Computed values

GeRh6Si (space group P4/mmm) | LDA | calculated energy band gap 0.00 eV
HfN4Si2 (space group R3m), -3% (11-20) biaxial strain, out-of-plane dimension fixed | HSE06@PBE | calculated energy band gap 3.48 eV